When cubic trivanadium silicide is calculated with r²SCAN, the mass per unit volume is 5.87 g/cm3, the cohesion energy is 5.18 eV atom⁻¹ and the electronic density of states at the Fermi level N(EF) is 1.21 per eV per atom. When it is measured, the density is 5.67 g/cm³ (A15, fast-neutron irradiated, hydrostatic weighing). We ran r2SCAN+rVV10 on monoclinic MgSnO2(OH)2 [P21/c, monoclinic] and found that its mass per unit volume is 4.94 g/cm3 and its cohesion energy is 4.61 eV atom⁻¹. We ran r²SCAN on monoclinic Gd2NiGe2 [C2/m, monoclinic] and found that its mass per unit volume is 8.53 g/cm3, its signed distance to the hull of all other phases (positive above) is -13 meV per atom, its cohesion energy is 4.94 eV atom⁻¹ and its electronic density of states at the Fermi level N(EF) is 0.49 per eV per atom. We ran r²SCAN on hexagonal Zr2V3Fe [P63/mmc, hexagonal] and found that its mass per unit volume is 6.66 g/cm3, its signed distance to the hull of all other phases (positive above) is 7 meV per atom, its cohesion energy is 5.06 eV atom⁻¹ and its electronic density of states at the Fermi level N(EF) is 0.81 per eV per atom. When hexagonal rubidium fluoride [P63/mmc, hexagonal] is calculated with GGA-PBE, the mass per unit volume is 3.04 g/cm3 and the cohesion energy is 3.59 eV atom⁻¹. As measured, RbF (Fm-3m) has a cohesive energy of 169.8 kcal/mol. As measured, RbF (NaCl structure, Fm-3m) has a density of 3.8665 g/cm³. When MgSi(OH)6 [R3] is calculated with r2SCAN+rVV10, the mass per unit volume is 2.65 g/cm3, the signed distance to the hull of all other phases (positive above) is 37 meV per atom and the cohesion energy is 4.47 eV atom⁻¹. We ran r²SCAN on rhombohedral KGa(CO3)2 [R-3, rhombohedral] and found that its mass per unit volume is 3.20 g/cm3, its signed distance to the hull of all other phases (positive above) is -60 meV per atom and its cohesion energy is 5.37 eV atom⁻¹. We ran r²SCAN on monoclinic WGeP [C2/m, monoclinic] and found that its mass per unit volume is 10.13 g/cm3, its signed distance to the hull of all other phases (positive above) is 124 meV per atom, its cohesion energy is 5.24 eV atom⁻¹ and its electronic density of states at the Fermi level N(EF) is 0.10 per eV per atom.